[hybrid DFT (HSE06)] 4H-SiC, Mg_Si–C_i complex, 4H polytype, charge -1, spin 1/2, on the quasi-cubic site of Si, about Cs symmetry, nucleus: C with 4 Si at 1.88 to 1.91 Å, 2.7 Å from the atom with the most spin, mean of 2 alike: principal ¹³C hyperfine value (smallest in size) = 47.4 MHz, principal ¹³C hyperfine value (middle in size) = 47.7 MHz, principal ¹³C hyperfine value (largest in size) = 61.1 MHz, core-polarization part of the isotropic ¹³C hyperfine coupling = -3.75 MHz
[hybrid DFT (HSE06)] cubic diamond (C), B_C–S_C complex, charge 0, spin 1/2, about Cs symmetry, nucleus: C with 4 C at 1.52 to 1.55 Å, 3.92 Å from the atom with the most spin, mean of 2 alike: principal ¹³C hyperfine value (smallest in size) = 23.7 MHz, principal ¹³C hyperfine value (middle in size) = 24.0 MHz, principal ¹³C hyperfine value (largest in size) = 28.2 MHz, core-polarization part of the isotropic ¹³C hyperfine coupling = -0.71 MHz